Simulation summary

r2SCAN+rVV10 gives the band of the bend of SiH bonded to three Si (6 modes per cell) at the reacting site after the step Si-H* + MoO2Cl2 → Si-MoO2Cl* + HCl on (111) face of silicon with one hydrogen atom chemisorbed on each outermost atom (1.2 nm² cell) (remark: the product may have lower forms) a harmonic wavenumber of the band's lowest mode of 620 cm-1 and a harmonic wavenumber of the band's highest mode of 636 cm-1.
r2SCAN+rVV10 predicts that the band of the symmetric C-H stretch of CH3 bonded to C (3 modes per cell) at the reacting site after the step N-H* + Hf(NEtMe)4 → N-Hf(NEtMe)3* + HNEtMe on α-cristobalite SiO2(101) surface with 4.9 NH2/nm² (1.6 nm² cell) (remark: such values missed their lab check in r2SCAN+rVV10; one of several forms of this termination; the product may have lower forms) has a harmonic wavenumber of the band's lowest mode of 3002 cm-1 and a harmonic wavenumber of the band's highest mode of 3008 cm-1.